Computed values

PET-OMAD-S (machine-learned potential) gives LiTiPdGa [F-43m, no. 216] a v_L (polycrystal) of 5.217 km s⁻¹, a polycrystalline shear wave velocity of 2.708 km s⁻¹ and a Debye temperature (elastic) of 374.5 K.
PET-OMAD-S (machine-learned potential) predicts that VW [Fd-3m, no. 227] has a v_L (polycrystal) of 4.835 km s⁻¹, a polycrystalline shear wave velocity of 2.182 km s⁻¹ and a Debye temperature (elastic) of 301.2 K.